Calculated properties

Crystal & Symmetry & System & Method & Remark & Result & measured \\
\hline
WZ gallium monoarsenide & - & - & HSE06@PBE & - & calculated smallest direct gap 0.749 eV & GaAs (zincblende, F-43m): band gap 1.43 eV \\
Mo2SSe3 & P-6m2 & I substituting for Se (site 1 of 3), 16.7% I & PBE+D3(BJ) & doubtful & net spin moment of the cell 0.122 μB; largest spin moment on one atom 0.088 μB & - \\
trigonal TaMoN$_{2}$ & No. 164 & (10$\bar{1}$0) face, film 9.9 angstroms in thickness & PBEsol & - & work function 4.31 eV & - \\
ordered MoSe$_{0.5}$S$_{0.5}$Te & - & 2D sheet & r2SCAN+rVV10 & doubtful & electron affinity 4.64 eV & - \\
zinc-blende GaP & F-43m & (110) surface, 3.8 Å film & LDA & doubtful: it includes the strain energy of another functional's geometry & surface energy 0.81 J/m² & surface energy 1.5 J/m² (single crystal, (110) face, indentation bend fracture) \\
InAs & I-4m2 & Si substituting for As, under -3% of biaxial strain in the (001) plane, 1 in 16 & r2SCAN & - & calculated gap between filled and empty levels 0.000 eV & - \\
Nb2C & Pnma & - & PBEsol & - & volume 13.8 Å³ per atom & - \\
triclinic InSb$_{3}$Se$_{3}$Te$_{3}$ & No. 1 & - & PBE+D3(BJ) & - & lattice constant a 4.158 Å; lattice constant b 7.151 Å; lattice constant c 9.831 Å & - \\
ferrous selenide & - & thin (10$\bar{1}$0)-oriented layer, about 10 Å thick, with sulfur in place of the outermost selenium & PBEsol & - & density of states within about 0.2 eV of the Fermi level 1.164 states/eV per atom; spin polarisation near the Fermi level -38.44 %; largest spin moment on one atom 2.285 μB & - \\
LiH & Fm-3m & (110) surface, 5.6 Å film & PBEsol & - & ionization potential 4.37 eV & - \\
monoclinic Sr$_{3}$Ca$_{2}$O$_{5}$ & No. 12 & (010) face, film 5.2 angstroms in thickness & LDA & - & mean distance to the nearest neighbour 2.308 Å; distance between the film's outermost nuclei 3.451 Å; shortest distance between two atoms 2.201 Å & - \\
monoclinic CoNiGeSi & No. 4 & (100) face, film 4.6 angstroms in thickness & r2SCAN & - & work function 4.74 eV & - \\
rhombohedral TiSn$_{2}$S$_{3}$Se$_{3}$ & No. 146 & 2D sheet, 3 layers thick & HSE06 & - & calculated smallest direct gap 1.118 eV & - \\
orthorhombic NiZnAs$_{2}$Te$_{2}$ & No. 31 & (100) face, film 6.5 angstroms in thickness & PBE & - & density of states within about 0.2 eV of the Fermi level 0.774 states/eV per atom & - \\
rhombohedral Cd$_{5}$S$_{3}$Se$_{2}$ & No. 160 & - & PBEsol & - & lattice constant a 4.194 Å; lattice constant c 51.45 Å & - \\
SnGe & R-3m & (0001) surface, 21.2 Å film, hydrogen-capped & PET-MAD-S 1.6 (machine-learned potential) & - & surface energy relative to the bulk and H2 molecules 0.520 J/m² & - \\
rhombohedral InSbTe$_{3}$ & No. 160 & - & PET-OMAD-S (machine-learned potential) & doubtful: it includes the strain energy of another functional's geometry & formation energy -0.19 eV per atom & - \\
CsCl-type TiRu & - & scandium incorporated on the titanium sublattice (ScTi), 1 in every 16 substituted & r2SCAN & doubtful & substitution energy 0.36 eV & - \\
ZrTi2N3 & P-3m1 & - & PET-OMat-S (machine-learned potential) & - & volume 10.5 Å³ per atom & - \\
monoclinic Sc$_{4}$AlN$_{5}$ & No. 12 & (100) face, film 4.5 angstroms in thickness & PBEsol & - & work function 3.53 eV & - \\
Zn2SSe & R3m & (11-20) surface, 7.9 Å film & HSE06 & - & calculated band gap 3.19 eV & - \\
O3-type sodium thiochromite & - & (11$\bar{2}$0) face, film 5.3 angstroms in thickness & r2SCAN+rVV10 & - & net magnetic moment 0.58 μB per atom & - \\
GeSi4 & R-3m & Ga substituting for Si (site 1 of 4), 12.5% Ga & PBEsol & - & lattice constant a 3.875 Å; lattice constant c 48.42 Å; mean distance from the doped site to its 4 nearest neighbours 2.451 Å; change in volume per atom 1.742 % & - \\
La2FeAlO6 & R-3 & neutral Al vacancy, 40-atom cell & PBEsol & doubtful & calculated widest gap near the Fermi level 0.453 eV; calculated gap between filled and empty levels 0.180 eV & - \\
magnesium monoxide & - & (001) face, film 12.6 angstroms in thickness & PBEsol & - & ionization potential 5.26 eV & MgO (Fm-3m): ionisation energy 9.1 eV (UPS) \\
BaCdSbF & P4/nmm & - & PBE+D3(BJ) & - & calculated widest gap near the Fermi level 0.298 eV; calculated gap between filled and empty levels 0.298 eV & - \\
α-zinc diphosphide & - & (001) face, film 13.8 angstroms in thickness & PBEsol & - & electron affinity 3.61 eV & - \\
rhombohedral Ir$_{4}$Cd & No. 166 & (10$\bar{1}$1) face, film 9.5 angstroms in thickness & r2SCAN & - & surface energy 2.17 J/m² & - \\
rhombohedral MnBi$_{2}$Te$_{4}$ & No. 166 & 2D sheet, 2 layers thick & vdW-DF-cx & - & cleavage energy 0.35 J/m² & - \\
In2ScAlO6 & P-6m2 & neutral O vacancy (next to 3 Al), 40-atom cell & PBE & - & calculated widest gap near the Fermi level 1.199 eV; calculated gap between filled and empty levels 0.484 eV & - \\
elemental tantalum & - & thin (110)-oriented layer, about 14 Å thick, with titanium in place of the outermost tantalum & PBE & - & density of states within about 0.2 eV of the Fermi level 1.528 states/eV per atom; spin polarisation near the Fermi level 4.45 %; largest spin moment on one atom 0.621 μB & - \\
monoclinic SrHfTa$_{2}$O$_{8}$ & No. 8 & - & PBE & doubtful: it includes the strain energy of another functional's geometry & formation energy -3.12 eV per atom & - \\